the Si–O bond-breaking reaction of the SiO2 model cluster Si(OH)3-OSiH3 with HF and HCl in water (3 additional explicit water molecules, 1 M preassociated etchant, alternative associative pathway, not the lowest path found) was studied in ωB97M-V/C-PCM//B3LYP-D4 (remark: this method missed its lab check), where its overall free-energy barrier ΔG‡ (25 °C, largest climb from the reactants or any earlier minimum) equals 65.1 kJ/mol.

the reaction of adsorbed Al(C2H5) with adsorbed H to give adsorbed Al and adsorbed C2H6 on the Al/Ni-terminated (110) surface of NiAl was studied in harmonic transition-state theory on optB88-vdW//rev-vdW-DF2 (remark: the same calculation in rev-vdW-DF2 missed its lab check on barriers), where its log10(kf/s⁻¹) at 200 °C, per site at unit coverages equals -5.3, its log10(kf/s⁻¹) at 300 °C, per site at unit coverages equals -2.1, its log10(kf/s⁻¹) at 400 °C, per site at unit coverages equals 0.1 and its log10 of the reverse reaction rate per site in s⁻¹ at unit coverages and 300 °C equals 1.8.

Within ωB97M-V//r2SCAN+rVV10, the reaction O-H* + Ta(NMe2)5 → O-Ta(NMe2)4* + HNMe2 (Ta(NMe2)5 = pentakis(dimethylamido)tantalum) at a full inhibitor layer of acetic acid (bound by AcOH + OH* → C2H3O2* + H2O; 3.4 per nm²), less one molecule per cell, on OH-terminated amorphous SiO2 (4.1 OH nm⁻²) (cell footprint 1.45 nm²) (remark: not checked against measurements; one patch of a glass that a learned potential made; the slab has a lower form) is found to have a reaction energy before product desorption, relative to the separated reactants of -0.76 eV and an overall reaction energy, separated reactants to separated products of -1.35 eV.

Within ωB97M-V/SMD//B3LYP-D4 with no outer waters, [Fe(C5HF6O2)(H2O)4]²⁺ dissolved in water (octahedral, sextet, ligand bound by 2 carbonyl O; ligand, in any protonation state: hexafluoroacetylacetonate) is found to have a HOMO energy of -10.280 eV, a lowest unoccupied MO energy (orbital may be spatially diffuse) of -2.509 eV, a continuum solvation free energy ΔG_solv of -937.5 kJ/mol and a μ about the COM of 26.78 D.

the aqueous reaction with reactants H2O and GeF3(GeH3) and products GeH4 and GeF3(OH) (1 M undissociated species in pure water, implicit solvent only) was studied in DLPNO-CCSD(T)/CBS//B3LYP-D4 plus ωB97M-V/SMD solvation (remark: checked against only a few measurements), where its Gibbs free energy of reaction at 25 °C equals 28.1 kJ/mol.

ZrO2 (polar orthorhombic Pca2₁) doped with Ca on 6.25% of the cation sublattice and charge-balanced by vacancies on 3.12% of O sites (mechanically free, single Zr30Ca2O62 SQS, monodomain, long axis as 1, polarization as 3, sign of P taken from the fluorite reference) was studied in r2SCAN+rVV10 (remark: not checked against measurements; the polar phase is strongly distorted), where its elastic tensor component C11 equals 321 GPa, its elastic tensor component C22 equals 411 GPa, its elastic tensor component C33 equals 406 GPa, its elastic tensor component C23 equals 137 GPa, its elastic tensor component C13 equals 109 GPa and its elastic tensor component C12 equals 133 GPa.

An O atom (bonded to 1 In and 2 Ga; 3.03 Å from the defect) at interstitial H (charge -1; as a hydroxyl; nearest metals Ga at 2.2 Å, Zn at 2.3 Å, Ga at 2.7 Å, Ga at 2.7 Å and In at 3.0 Å) in amorphous-phase InGaZnO4 was studied in DFT (r2SCAN) (remark: such values missed their lab check; a learned potential made the glass; metals trap two of the electrons, and in HSE06 such forms are almost never as stable as charge +1), where its ¹⁷O quadrupolar coupling constant C_Q equals 5.09 MHz and its EFG asymmetry parameter η equals 0.65.

The reaction MoO2Cl* + H2 → MoHO2* + HCl on amorphous MoO3 with 4.1 OH per nm² (a model of molybdenum's native oxide), carrying the product of O-H* + MoO2Cl2 → O-MoO2Cl* + HCl (supercell area 1.46 nm², p_gas = 10 Pa) was studied in transition-state theory on rev-vdW-DF2//r2SCAN+rVV10 (remark: not checked against measurements; an approximate top, which may be no true saddle; one patch of a glass that a learned potential made; the precursor's own reaction is doubtful; with estimated vibrations), where its lg(r_net / s⁻¹) per site, competing pathways excluded, T = 150 °C equals -12.3, its lg(r_net / s⁻¹) per site, competing pathways excluded, T = 250 °C equals -9.4, its lg(r_net / s⁻¹) per site, competing pathways excluded, T = 350 °C equals -7.4 and its lg(r_net / s⁻¹) per site, competing pathways excluded, T = 450 °C equals -6.0.

Within DFT (r2SCAN), the B_{Si}–P_{Si} complex in β-Si3N4 (charge 0, C1 symmetry, local vibrational mode: the 2nd highest of 6, mostly of atoms other than the defect's P and B, in a phonon gap) is found to have a squared amplitude of the normalised mass-weighted eigenvector on one N atom at a distance of 1.69 Å from the defect P of 0.39, a KE(defect P)/KE(mode) of 0.09, a fraction of the mode's kinetic energy on an N atom 1.67 Å from the defect's P (larger fraction of 2 such atoms) of 0.07, a fraction of the mode's kinetic energy on an N atom 1.67 Å from the defect's P (smaller fraction of 2 such atoms) of 0.03 and a squared amplitude of the normalised mass-weighted eigenvector on one N atom at a distance of 1.58 Å from the defect B of 0.03.

The etch step *CuBr + *Br → CuBr2(g) (the Cu is an adatom, and takes Br from the terrace) on Cu(100) with 3.9 Br per nm² on its terrace (1.01 nm² cell) was studied in r2SCAN+rVV10, where its Cu-Br separation at the saddle point (bond formed in the reaction) equals 3.07 Å, its length of the shortest of 4 scissile Cu-Br bonds in the transition-state geometry equals 2.46 Å, its length of the longest of 4 scissile Cu-Br bonds in the transition-state geometry equals 3.07 Å and its lower limit of the imaginary vibrational frequency at the transition state equals 44 1/cm.

The metal atom (of those within 4 Å) whose 1s level changes most at interstitial H (charge +1) in amorphous Ga2O3 was studied in LAK ΔSCF on r2SCAN geometries (remark: not checked against measurements; a learned potential made the glass; without the cell's charged background, about 0.2 eV higher per unit of positive charge; some sites include a lasting rearrangement of the glass), where its Ga 2p ⟨ΔEb⟩ over 16 Ga sites (zero at the mean Ga binding energy of the film without defects) equals 0.28 eV, its minimum Ga 2p core-level binding-energy shift over 16 Ga sites (relative to the Ga mean in the defect-free film) equals -0.39 eV, its highest Ga 2p core-level shift among 16 Ga sites, relative to the mean Ga 2p binding energy of the defect-free film equals 0.70 eV, its mean Ga 2p binding energy of the 5 sites bound to 4 O minus that of all Ga atoms in the defect-free film equals 0.48 eV and its mean Ga 2p binding energy of the 10 sites bound to 5 O minus that of all Ga atoms in the defect-free film equals 0.25 eV.

the aqueous cleavage of the Si-O bond of Si(OH)3-OSi(OH)F2 (a cluster model of SiO2) by OH⁻ (3 further explicit waters, etchant at 1 mol/L, associative path) was studied in LC-ωPBE-D3(BJ)/SMD//B3LYP-D4 (remark: this method missed its lab check; the change with temperature is unreliable), where its common logarithm of the transition-state theory (TST) rate per bond per second in 1 molar etchant at 80 °C equals 3.1.